First-principles data

* OH/H-terminated Si(100)-(2×1), one of each per dimer, with all OH groups on the same side of the dimer row, reaction O-H* + MoO2Cl2 → O-MoO2Cl* + HCl (first ligand exchange), slab model with a 1.18 nm² lateral cell: transition-state theory on r2SCAN+rVV10 (remark: this method missed its lab check on barriers) log10(rate/s⁻¹) per free site from the gas at 1 Torr, 100 °C 4.0, log10(rate/s⁻¹) per free site from the gas at 1 Torr, 200 °C 3.2, log10(rate/s⁻¹) per free site from the gas at 1 Torr, 300 °C 2.6, log10(rate/s⁻¹) per free site from the gas at 1 Torr, 400 °C 2.3, log10 k (s⁻¹) for barrier crossing from the adsorbed state, 100 °C 5.1, log10 k (s⁻¹) for barrier crossing from the adsorbed state, 200 °C 6.7
* α-cristobalite SiO2(101) surface with 4.9 single silanols/nm², etch step (*O)3SiF + CF4(g) → (*O)2SiF2 + *OCF3 (CF4 breaking the Si-O back bond), simulation box with 1.63 nm² in-plane area: transition-state theory on r2SCAN+rVV10 (remark: this method missed its lab check on barriers) log10(r/s⁻¹) for barrier crossing per vacant site from the gas at 1 Torr and 25 °C -51.0, log10(r/s⁻¹) for barrier crossing per vacant site from the gas at 1 Torr and 250 °C -28.2, log10(r/s⁻¹) for barrier crossing per vacant site from the gas at 1 Torr and 600 °C -15.9, log₁₀ of the surface reaction rate constant k (s⁻¹) from the adsorbed state at 25 °C -44.2, log₁₀ of the surface reaction rate constant k (s⁻¹) from the adsorbed state at 250 °C -20.2